DFT results

[DFT-HSE06] As₂K₂Ni (Cmcm, no. 63): theoretical electronic band gap = 1.41 eV
[DFT-HSE06] Cl₂Sr₂Te (P3̄m1, no. 164): theoretical electronic band gap = 3.87 eV
[r²SCAN+rVV10] Ge₂O₆Zr (R3, no. 146), NM calculation: theoretical electronic band gap = 4.60 eV
[DFT-HSE06] GeRb₂S₃ (C2/m, no. 12): theoretical electronic band gap = 3.30 eV
[DFT-HSE06] AgNaS₄Y₂ (P2/m, no. 10): theoretical electronic band gap = 2.85 eV
[DFT-r2SCAN] Pd5HgIn4 (P4/mmm): theoretical electronic band gap = 0.00 eV
[GW (G₀W₀@r²SCAN)] ε-VO(PO4) (Cc): theoretical electronic band gap = 3.73 eV
[DFT-HSE06] KSbSnSr₃ (Pmc2₁, no. 26): theoretical electronic band gap = 0.44 eV
[DFT-HSE06] AgBiPbSe₃ (P3m1, no. 156): theoretical electronic band gap = 0.78 eV; vs experiment: AgBiPbSe3 (cubic, Fm-3m): band gap 0.48 eV
[DFT-r2SCAN] H₂Pd (Fm3̄m, no. 225): theoretical electronic band gap = 0.00 eV
[DFT-HSE06] Cs₄SeTe₃Zr (Pnma, no. 62): theoretical electronic band gap = 3.10 eV
[DFT-HSE06] GaSe (C2/m, no. 12): theoretical electronic band gap = 1.89 eV; vs experiment: GaSe (phase not stated): band gap 2.0 eV (approximate value)
[r²SCAN+rVV10] Cs₂HeI₆Pd (Fm3̄m, no. 225): theoretical electronic band gap = 0.50 eV
[DFT-HSE06] MoO₁₂Ti₃Y₂ (P1̄, no. 2): theoretical electronic band gap = 3.95 eV
[DFT-HSE06] F₆GeLi₂ (Fm3̄m, no. 225): theoretical electronic band gap = 8.34 eV
[DFT-HSE06] Br₂H₆N₂Sn (C2, no. 5): theoretical electronic band gap = 3.29 eV